Computed values

DFT-LDA gives ordered NiGa0.5Al0.5 (space group #194) an electronic density of states near the Fermi level (within about 0.2 eV) of 0.449 states/eV per atom. r2SCAN+D3(BJ) predicts that HfPtSe6Ti (space group #156) has an electronic density of states near the Fermi level (within about 0.2 eV) of 0.130 states/eV per atom. r2SCAN-L predicts that 3R-NbSe2 (-1% uniaxial deformation along [11-20]) has an electronic density of states near the Fermi level (within about 0.2 eV) of 0.964 states/eV per atom and an avg. Fermi velocity vF of 2.211 10⁵ m/s. r²SCAN gives Au2ZnGa2 (space group P-3m1) an electronic density of states near the Fermi level (within about 0.2 eV) of 0.247 states/eV per atom, a Drude plasma energy ħω_p averaged over directions of 6.240 eV, a bare in-plane plasma frequency ωp,ab of 6.199 eV, an ωp ∥ c of 6.320 eV, a ρ0λ averaged over transport directions of 13.60 10⁻¹⁶ Ω m² and an in-plane ρ0 × λ (⊥ c) of 14.21 10⁻¹⁶ Ω m².